Simulation summary

With phonons alone in r2SCAN, at 300 K, we obtain for ordered Mg0.5Cd0.5Ag in No. 225 a mean free path of electrons at 300 K in r2SCAN of 21.9 nm.

Calculations on purple plague (AuAl2) with phonons alone in r2SCAN, at 300 K yield a mean free path of electrons at 300 K in r2SCAN of 18.3 nm.

With phonons alone in r2SCAN, at 300 K, we obtain for MgCu2ZnGe2 in P4/nmm a mean free path of electrons at 300 K in r2SCAN of 13.5 nm.

With phonons alone in r2SCAN, at 300 K, we obtain for Ho2Ni2BeB6 in No. 65 a mean free path of electrons at 300 K in r2SCAN of 8.2 nm.

Calculations on Li3Pd2Pt in No. 164 with phonons alone in r2SCAN, at 300 K yield a mean free path of electrons at 300 K in r2SCAN of 31.9 nm.

With phonons alone in r2SCAN, at 300 K, we obtain for LuCuAl in P-62m a mean free path of electrons at 300 K in r2SCAN of 6.6 nm.

With phonons alone in r2SCAN, at 300 K, we obtain for Ta4N5 in No. 87 a mean free path of electrons at 300 K in r2SCAN of 3.1 nm.

Calculations on Ni2InSb in No. 187 with phonons alone in r2SCAN, at 300 K yield a mean free path of electrons at 300 K in r2SCAN of 12.8 nm.

With phonons alone in r2SCAN, at 300 K, we obtain for Mg2In in No. 189 a mean free path of electrons at 300 K in r2SCAN of 11.6 nm.

Calculations on Cu3SbSe4 in I-42m with phonons alone in r2SCAN, at 300 K yield a mean free path of electrons at 300 K in r2SCAN of 8.2 nm.

Calculations on CaSnAs in No. 129 with phonons alone in r2SCAN, at 300 K yield a mean free path of electrons at 300 K in r2SCAN of 8.2 nm.

Calculations on Ta2ReOs in Fm-3m with phonons alone in r2SCAN, at 300 K yield a mean free path of electrons at 300 K in r2SCAN of 3.4 nm.

Calculations on BaPdP in No. 187 with phonons alone in r2SCAN, at 300 K yield a mean free path of electrons at 300 K in r2SCAN of 6.1 nm.

With phonons alone in r2SCAN, at 300 K, we obtain for Ca3Ir4Ga4 in No. 217 a mean free path of electrons at 300 K in r2SCAN of 5.1 nm.

Calculations on LaAu in Cmcm with phonons alone in r2SCAN, at 300 K yield a mean free path of electrons at 300 K in r2SCAN of 7.5 nm.

Calculations on NbMoH4 in No. 123 with phonons alone in r2SCAN, at 300 K yield a mean free path of electrons at 300 K in r2SCAN of 5.6 nm.

Calculations on CaZnSi in P-6m2 with phonons alone in r2SCAN, at 300 K yield a mean free path of electrons at 300 K in r2SCAN of 7.0 nm.

Calculations on Ni2ZnAl in No. 225 with phonons alone in r2SCAN, at 300 K yield a mean free path of electrons at 300 K in r2SCAN of 14.8 nm.

Calculations on LaNiBN in No. 129 with phonons alone in r2SCAN, at 300 K yield a mean free path of electrons at 300 K in r2SCAN of 4.1 nm.

Calculations on AcI in P63/mmc with phonons alone in r2SCAN, at 300 K yield a mean free path of electrons at 300 K in r2SCAN of 13.7 nm.

Calculations on ThIr2Be2 in No. 139 with phonons alone in r2SCAN, at 300 K yield a mean free path of electrons at 300 K in r2SCAN of 10.9 nm.

With phonons alone in r2SCAN, at 300 K, we obtain for ZrSiAs in No. 129 a mean free path of electrons at 300 K in r2SCAN of 8.7 nm.

With phonons alone in r2SCAN, at 300 K, we obtain for Lu2RuZn in No. 225 a mean free path of electrons at 300 K in r2SCAN of 8.0 nm.

With phonons alone in r2SCAN, at 300 K, we obtain for LaCuIn in No. 189 a mean free path of electrons at 300 K in r2SCAN of 4.2 nm.